Calculated properties

Within transition-state theory on HSE06-D3(BJ)//r2SCAN+rVV10 (no better than guessing on published processes), the initial uptake of bis(ethylcyclopentadienyl)ruthenium with no inhibitor on amorphous WO3 with 4.1 OH per nm² (a model of tungsten's native oxide) versus methylated amorphous SiO2 (a model of SiOCH), with 2.8 Si-CH3 and 1.4 OH per nm² (precursor supplied at 10 Pa) (remark: r2SCAN+rVV10 missed its lab check on sticking probabilities; first steps on ideal surfaces, not a film's selectivity; one patch of a glass that a learned potential made; the limits are for a further step that takes 1 s or no time; the slab may have a lower form; this approach missed its lab check on selectivity; uptake on SiOCH may be too high; uptake on oxidised W may be too low) is found to have a lower bound of log10 of the oxidized-W-to-SiOCH uptake-rate ratio at 150 °C of 10.0 and an upper limit of log10 of the uptake rate on oxidised W over that on SiOCH at 150 °C of 13.4.